DFT results

| crystal | space group | system | method | remark | result |
|---|---|---|---|---|---|
| Mg2ZnS3 (magnesium zinc sulfide) | Cc | substitutional antimony on the magnesium site (site 2 of 2), 1 in every 12 substituted | GGA-PBEsol | - | total spin magnetic moment of the cell 1 μ_B; maximum local spin moment 0.295 μ_B |
| MoCo2 | Cmcm | (001) surface, 10.2 Å film | WC | - | electron work function 4.67 eV |
| AgZnVO4 | - | (100) film, about 8 Å thick | GGA-PBEsol | - | unit-cell parameter a 5.056 Å; cell parameter along the b axis 8.185 Å; mean NN distance 1.800 Å; thickness between the outermost atoms 7.279 Å |
| Rh2Al2Ge (rhodium aluminum germanide) | P-3m1 | - | HSE | - | computed energy gap 0.00 eV |
| Cs2VBr6 (cesium vanadium bromide) | Fm-3m | substitutional indium on the vanadium site, 1 in every 4 substituted | r²SCAN | - | unit-cell parameter a 10.80 Å; mean distance between the dopant and its 6 nearest neighbours 2.703 Å; change in cell volume per atom 1.541 % |
| double perovskite Ca2FeOsO6 | - | neutral osmium antisite on the iron site, relative to the pure elements, supercell of 40 atoms | r2SCAN+rVV10 | doubtful | formation energy E_f 1.95 eV |
| BaSrRhGe (barium strontium rhodium germanide) | R3m | - | GGA-PBEsol | - | computed energy gap 0.00 eV |
| Y3Sc3AsS5 | Cm | - | mBEEF | doubtful: it includes the strain energy of another functional's geometry | formation energy per atom -1.99 eV/atom |